Simulation summary

HSE06 on r2SCAN geometries run on In-Ga-Zn oxide (amorphous, 3:1:1 metal atomic ratio), Ga atom (neighbours O at 1.80, 1.84, 1.87 and 1.92 Å; nearest metal Zn at 2.91 Å; 5.99 Å from the defect) at an O vacancy holding one H (charge 0; as H on metal; the missing O was bonded to 2 In and 2 Zn; nearest metals Zn at 1.8 Å, In at 2.1 Å, Zn at 2.5 Å, In at 2.5 Å and Zn at 3.7 Å) (remark: not checked against measurements; a learned potential made the glass; it may ionize in a larger cell; this method's Ga and In couplings were 30 to 70% too small in two measured radicals; the isotropic part lacks core polarization; this form is never the stable one in HSE06) finished: isotropic ⁶⁹Ga hyperfine coupling = 139 MHz, principal ⁶⁹Ga hyperfine value (smallest in size) = 134 MHz, principal ⁶⁹Ga hyperfine value (middle in size) = 135 MHz, principal ⁶⁹Ga hyperfine value (largest in size) = 147 MHz
r2SCAN run on amorphous Ga-Zn-O with Ga:Zn = 5:1, Ga atom (neighbours O at 1.79, 1.82, 1.89 and 1.90 Å; nearest metal Ga at 2.89 Å; 4.61 Å from the defect) at an O vacancy with two H 2.3 and 2.4 Å away (charge +1; as H2; the missing O was bonded to 3 Ga; the metals nearest to the vacant site are Ga at 1.7 Å, Ga at 2.6 Å, Ga at 2.8 Å, Ga at 2.9 Å and Ga at 3.4 Å) (remark: not checked against measurements; a learned potential made the glass; this method's Ga and In couplings were 30 to 70% too small in two measured radicals; the isotropic part lacks core polarization; this form is never the stable one in HSE06) finished: isotropic ⁶⁹Ga hyperfine coupling = 23.2 MHz, principal ⁶⁹Ga hyperfine value (smallest in size) = 22.4 MHz, principal ⁶⁹Ga hyperfine value (middle in size) = 22.7 MHz, principal ⁶⁹Ga hyperfine value (largest in size) = 24.5 MHz